With r2SCAN+rVV10//rev-vdW-DF2, we obtain for the reaction Ru(PhEt)(chd)* → Ru(chd)* + PhEt* on Ru(0001) precovered with 10.1 H per nm² (1.59 nm² cell, PhEt: ethylbenzene, chd: 1,3-cyclohexadiene) (remark: the same calculation in rev-vdW-DF2 missed its lab check on clean surfaces' barriers; the search may have missed a lower arrangement of the layer; the path may rise further; any barrier to entering the layer is left out; only an estimate, as no saddle converged) a transition-state energy referenced to the vapor-phase reactant of -0.54 eV.
Calculations on a 180° ferroelectric domain wall lying in the (11-20) plane of wurtzite Zn0.583Mg0.417O (inversion domain boundary of armchair type, one random atomic arrangement on 240 sites, no configurational averaging) with HSE06 on r2SCAN+rVV10 geometries (remark: not checked against measurements) yield a domain wall energy per unit area of 150 mJ/m² and a mean domain-wall motion barrier (rigid planar wall, one step) of 129 mJ/m².
With rev-vdW-DF2, we obtain for the dissociation of SiCl3N(C(CH3)(NCH3))(CH3)* into Me-amd* and SiCl3* on Si-terminated CoSi2(111) (Me-amd: N,N'-dimethylacetamidinate) (remark: this method missed its lab check; only an estimate, as no saddle converged) a transition-state energy referenced to the vapor-phase reactant of 0.21 eV.
Calculations on the MoO(NH3)(ad) → Mo(NH2)(OH)(ad) step on the Mo/N termination of β-Mo2N(001) with harmonic transition-state theory on optB88-vdW//rev-vdW-DF2 (remark: the same calculation in rev-vdW-DF2 missed its lab check on barriers) yield a log10 k_f(200 °C) in s⁻¹ of 0.6, a log10 k_f(300 °C) in s⁻¹ of 2.7 and a log10 k_f(400 °C) in s⁻¹ of 4.1.
With r2SCAN-D4/SMD//B3LYP-D4 with 12 explicit outer waters, we obtain for the one-electron reduction of [Ru(OH)2(H2O)4]⁺ to [Ru(OH)(H2O)5]⁺ with uptake of one H⁺ in water (remark: the method's mean absolute error on like measurements is 0.30 V) a standard reduction potential E° versus the standard hydrogen electrode of -0.59 V.
Calculations on gaseous RhMe(CO)2⁻ (doublet, anion of: dicarbonyl(methyl)rhodium) with ωB97X-D3(BJ) yield a minimum stockholder (Hirshfeld) spin population summed over C and O of one carbonyl ligand of 0.07 and a max. Hirshfeld spin population per carbonyl ligand of 0.22.
Calculations on the reaction [C2H3O2]* + Mo(MeCp)(CO)2(NO) → [C2H3O2]Mo(MeCp)(CO)(NO)* + CO (Mo(MeCp)(CO)2(NO) = dicarbonyl(methylcyclopentadienyl)(nitrosyl)molybdenum) at a full inhibitor layer of acetic acid (bound by AcOH → C2H3O2* + ½ H2; 5.6 per nm²) on pristine (100) surface of TiN (1.78 nm² supercell, gas pressure 10 Pa) with transition-state theory on r2SCAN+rVV10 (remark: not checked against measurements; a higher saddle may lie on the way; an unconfirmed saddle; other bonds change too; with estimated vibrations) yield an Arrhenius activation energy of the surface reaction starting from the adsorbed state at 250 °C of 2.16 eV, a lg(A/s⁻¹) for the forward reaction of the adsorbed reactant, T = 250 °C of 10.5, a log10 k_fwd (k_fwd in s⁻¹, adsorbed reactant) at 250 °C of -10.3, a log10 of the backward rate constant (s⁻¹) at 250 °C of 9.9 and a log10 of the reaction probability per impingement at T = 250 °C of -24.3.
With ωB97X-D3(BJ), we obtain for the gas-phase reaction HfCp2Cl2 + cyclo[NHSiH2NHSiH2] → Hf(cyclo[NSiH2NHSiH2])Cp2Cl + HCl (second reactant: a molecular model of a silazane ring of two Si; surface modeled: silicon nitride) (remark: a structure keeps a stray imaginary mode) a reacting H-N bond distance in reactant 2 of 1.00 Å and a second-reactant Mayer bond order for the H–N bond that undergoes reaction of 0.96.
With transition-state theory on RPBE with r2SCAN+rVV10's prefactor, we obtain for a single Al adatom at an A step (with a square microfacet), with Ge in every second site of its edge, of Al(111) (remark: the same calculation in r2SCAN+rVV10 missed its lab check on barriers; the adatom is metastable, as it's lower once it enters or rearranges the surface; the added element's arrangement is assumed) a step-edge diffusion hop rate per path along the lower side of the step at 25 °C of 4.8e+06 s⁻¹, a step-edge diffusion hop rate per path along the lower side of the step at 100 °C of 8.1e+07 s⁻¹, a step-edge diffusion hop rate per path along the lower side of the step at 250 °C of 2e+09 s⁻¹ and a step-edge diffusion hop rate per path along the lower side of the step at 400 °C of 1.2e+10 s⁻¹.
With r2SCAN+rVV10, we obtain for the reaction N-AlMe2* + NH3 + NH3 → N-AlMe(NH2)* + CH4 + NH3 (co-reactant's ligand exchange; following N-H* + AlMe3 → N-AlMe2* + CH4; the grafted Al is bonded to one N and two NH2 of the surface) on beta-Si3N4 (0001) surface, 6.0 NH2/nm² + 6.0 NH/nm² (surface supercell of 1.50 nm²) a Bader partial charge of the reacting aluminum atom at the transition state of 2.47 e and a Bader partial charge of the reacting carbon atom at the transition state of -0.61 e.
Calculations on the fluorine–tin neutral-atom pair in isolation (lowest electronic state found, relative to the separated-atom limit) with scalar-relativistic CCSD(T) (remark: not checked against measurements) yield an interaction energy at a separation of 1.1 Å of 43.39 eV, an interaction energy at a separation of 1.2 Å of 23.90 eV, an interaction energy at a separation of 1.3 Å of 11.78 eV, an interaction energy at a separation of 1.4 Å of 4.402 eV, an interaction energy at a separation of 1.5 Å of -0.002 eV and an interaction energy at a separation of 1.6 Å of -2.555 eV.
With r2SCAN, we obtain for off-center N on the Pt site in Pt2Al3 (space group P-3m1) (remark: not checked against measurements) a formation energy above that of the most favorable N site, at the Pt-rich extreme where the formation energy of a native defect falls to zero of 0.49 eV, a formation energy above that of the most favorable N site, at the Al-rich extreme where the formation energy of a native defect falls to zero of 0.00 eV and a formation energy relative to the most stable N site, at the midpoint of the chemical potential range of 0.00 eV.
Calculations on the reaction [Bi(H2O)8]³⁺ + C2H4NO2⁻ ⇌ [Bi(C2H5NO2)(OH)(H2O)3]²⁺ + 4 H2O in aqueous solution (ligand, in any protonation state: glycinate) with PBE0-D3(BJ)/SMD//B3LYP-D4 with no outer waters (remark: the same calculation in ωB97M-V/SMD missed its lab check; the method's mean absolute error on like measurements is 8.8 log units) yield a decadic logarithm of the complexation constant at 25 °C of 19.8.
Calculations on gaseous TeCl2 (name: tellurium dichloride) with ωB97M-V//ωB97X-D3(BJ) yield a Te-centred 5p character of the orbital holding the additional electron in the structurally relaxed anion of 83 %, a Cl-centred 3p character of the orbital holding the additional electron in the structurally relaxed anion of 17 % and an RMS orbital radius of the additional electron in the relaxed negative ion of 1.9 Å.
Calculations on the Al vacancy on Al-terminated D023 Al3Zr(112) (ideal bulk truncation, energetically most favorable termination) with RPBE (remark: the same calculation in r2SCAN missed its lab check on pure metals' adatoms; a lower path may exist) yield a migration energy perpendicular to [-110] of 1.34 eV and a sum of formation and migration energies for diffusion across [-110], stoichiometric composition at 300 °C of 2.51 eV.
With ωB97M-V//ωB97X-D3(BJ), we obtain for the gas-phase dissociation Te(NMe2)⁺ → Te⁺ + NMe2 (remark: not checked against measurements; spin-contaminated) a D(0 K) of 3.31 eV.
With r2SCAN+rVV10, we obtain for polar orthorhombic (Pca21) ZrO2 with S on 3.12% of the anion sites (σ = 0, Zr32O62S2 simulation cell, monodomain, direction 1 = longest axis, direction 3 = +P defined from the fluorite structure) (remark: not checked against measurements) an elastic tensor component C11 of 369 GPa, an elastic tensor component C22 of 352 GPa, an elastic tensor component C33 of 334 GPa, an elastic tensor component C23 of 122 GPa, an elastic tensor component C13 of 106 GPa and an elastic tensor component C12 of 155 GPa.
Calculations on Au migration by the interstitial mechanism in zinc-blende SiGe (space group F-43m) (an ordered alloy, path: the lowest for long-range travel, charge -1) with PBEsol (remark: not checked against measurements) yield a migration barrier of 0.65 eV.
With r2SCAN, we obtain for an O atom (bonded to 2 In and 2 Ga; 3.52 Å from the defect) at an O vacancy holding two H (charge +2; as one H on metal and a hydroxyl; the missing O was bonded to 3 In and 1 Zn; nearest metals In at 2.0 Å, Zn at 2.1 Å, In at 2.3 Å, In at 2.7 Å and Ga at 3.1 Å) in amorphous In-Ga-Zn-O (In:Ga:Zn = 4:2:3) (remark: such values missed their lab check; a learned potential made the glass) a nuclear quadrupole coupling constant C_Q of ¹⁷O of 3.12 MHz and an electric field gradient asymmetry parameter of 0.62.
With LAK on r2SCAN geometries, we obtain for an H atom (neighbours Ga at 1.62 Å (which has 3 O), Zn at 1.79 Å (3 O); nearest O at 2.75 and 2.77 Å; H at 1.86 Å) at an O vacancy holding two H (charge +2; as one H on metal and a hydroxyl; the missing O was bonded to 2 Ga and 1 Zn; nearest metals Ga at 1.4 Å, Zn at 1.9 Å, Ga at 2.3 Å, Zn at 3.6 Å and Zn at 3.6 Å) in amorphous Ga-Zn oxide (Ga:Zn = 1:5) (remark: such values missed their lab check, which had only other elements; a learned potential made the glass; includes a lasting rearrangement of the glass) an electric quadrupole coupling constant C_Q of the ²H nucleus of 0.075 MHz and an electric field gradient asymmetry parameter of 0.35.
With B2GP-PLYP-D3(BJ)//ωB97X-D3(BJ), we obtain for the gas-phase dissociative ionization e⁻ + ZnCl2(PMe3) → ZnCl2⁺ + PMe3 + 2 e⁻ (remark: not checked against measurements) a thermodynamic energy threshold E_thr at 0 K of 12.80 eV.
With RPBE on r2SCAN+rVV10 geometries, we obtain for a P4mm BaTiO3(001) slab between two SrO-terminated SrRuO3(001) electrodes held at the same potential (17-cation-layer film, TiO2 termination, biaxial epitaxial strain of -0.6%, SrRuO3 (cubic perovskite) strained to the film lattice, abrupt monodomain model) (remark: the same calculation in HSE06 missed its lab check; sensitive to spin; a band edge may be pinned at the Fermi level) a Φ_n (P pointing away from the interface) of 0.97 eV, a Schottky barrier for electrons Φ_Bn (P toward the contact) of 0.15 eV, a hole SBH at the interface on the tail side of the polarization vector of 0.93 eV and a hole SBH at the interface on the head side of the polarization vector of 1.75 eV.
With binary-encounter-Bethe (BEB) theory on Hartree-Fock orbitals with an ωB97M-V threshold, we obtain for gaseous ZrH (name: zirconium monohydride) (remark: not checked against measurements; Hartree-Fock's electronic state may differ from DFT's; a ground state's spin is unsure) a total electron-impact ionization cross section Q_ion(50 eV) of 7.33 Å², a total electron-impact ionization cross section Q_ion(70 eV) of 7.02 Å², a total electron-impact ionization cross section Q_ion(100 eV) of 6.37 Å², a total electron-impact ionization cross section Q_ion(200 eV) of 4.65 Å², a total electron-impact ionization cross section Q_ion(500 eV) of 2.59 Å² and a total electron-impact ionization cross section Q_ion(1000 eV) of 1.54 Å².
Calculations on SiC-capped RuAl(110) in the CsCl structure, thin cap generated by melt-quench (44×10¹⁴ atoms/cm² in the layer, 2-sample average, 101 Å² lateral cell) with r2SCAN (remark: a learned potential made the layer) yield an average Al–C bond length between deposited atoms and the substrate of 2.10 Å, an average Al–Si bond length between deposited atoms and the substrate of 2.63 Å, an average Ru–C bond length between deposited atoms and the substrate of 2.24 Å and an average Ru–Si bond length between deposited atoms and the substrate of 2.44 Å.
Calculations on the Mo(CO)2⁻ + PH3 channel of dissociative attachment to Mo(CO)2(PH3) in the gas phase with B2GP-PLYP-D3(BJ)//ωB97X-D3(BJ) (remark: not checked against measurements) yield a thermodynamic energy threshold E_thr at 0 K of 0.84 eV.
Calculations on a C atom (bonded to 2 H and C, and to 3 Mo of the surface) of intact adsorbed C2H4 on bare Mo(110) (coverage 0.89 per nm²) with PBEsol ΔSCF on r2SCAN+rVV10 geometries (remark: at best metastable, as a reacted form is lower) yield an E_B(C 1s) (E_F = 0, calibrated to one experimental line) of 284.47 eV.
Calculations on gaseous PHF (name: fluorohydridophosphorus) with binary-encounter-Bethe (BEB) theory on Hartree-Fock orbitals with an ωB97M-V threshold (remark: not checked against measurements) yield a total electron-impact ionization cross section Q_ion(70 eV) of 4.51 Å², a total electron-impact ionization cross section Q_ion(100 eV) of 4.45 Å², a total electron-impact ionization cross section Q_ion(200 eV) of 3.62 Å², a total electron-impact ionization cross section Q_ion(500 eV) of 2.18 Å² and a total electron-impact ionization cross section Q_ion(1000 eV) of 1.34 Å².
With ωB97X-D3(BJ), we obtain for gaseous Ru(Me-amd)(CO)2⁺ (singlet, cation of: dicarbonyl(N,N'-dimethylacetamidinato)ruthenium) (remark: a ground state's spin is unsure) a q_Hirshfeld(Ru) of 0.57 e, a Hirshfeld charge on the N,N'-dimethylacetamidinato ligand of 0.25 e, a Hirshfeld q_min(CO ligand) of 0.08 e and a max. signed Hirshfeld charge on one CO ligand of 0.10 e.
Calculations on a single Ir adatom on 4H-SiC(0001), with one H on each top Si atom (including any reaction with the surface) with r2SCAN+rVV10 (remark: this method missed its lab check; it reacts with the surface, and a lower structure may well be missing) yield an adsorption energy relative to the isolated gas-phase atom (positive = exothermic) of 4.74 eV.
Calculations on the O atom (of those within 4 Å) whose 1s level changes most at interstitial H (charge -1) in low-density amorphous InGaZnO4 (5.24 g/cm³) with LAK ΔSCF on r2SCAN geometries (remark: not checked against measurements; a learned potential made the glass; without the cell's charged background, about 0.2 eV higher per unit of positive charge; some sites aren't minima in HSE06; some sites include a lasting rearrangement of the glass; most sites probably have a lower form) yield a mean O 1s core-level binding-energy shift over the 4 sites bonded to 1 In, 1 Ga and 1 Zn (relative to the O mean in the defect-free film) of -0.42 eV and a mean O 1s core-level binding-energy shift over the 3 sites bonded to 1 In, 1 Ga and 2 Zn (relative to the O mean in the defect-free film) of -0.30 eV.
Calculations on chemical (antisite) disorder in Al4Ca (space group I4/mmm) (degree of long-range order η = 0.00, 1 for perfect order, 0 for a random alloy) with r2SCAN on PBEsol geometries (remark: the lattice partly rebuilt itself on relaxing; a cell changed shape, which a film might not allow) yield an approximate percentage of the projected density of states at E_F on Ca atoms of 30 % and an approximate percentage of the projected density of states at E_F on Al atoms of 70 %.
With r2SCAN+rVV10, we obtain for a shorted capacitor of polar (Pca21) ZrO2 (001) between Al(111) electrodes (8 cation planes thick, fcc Al strained to fit the film, abrupt single-domain model, polarization counted from cubic fluorite, planes counted from the interface that the polarization points away from) (remark: not checked against measurements; the electrode is strained by up to 6.5%) a N(E_F) in cation plane 1 of 0.067 per eV per cation, a N(E_F) in cation plane 2 of 0.0032 per eV per cation, a N(E_F) in cation plane 3 of 0.00024 per eV per cation, a N(E_F) in cation plane 4 of 2.6e-05 per eV per cation, a N(E_F) in cation plane 5 of 5.4e-05 per eV per cation and a N(E_F) in cation plane 6 of 0.00074 per eV per cation.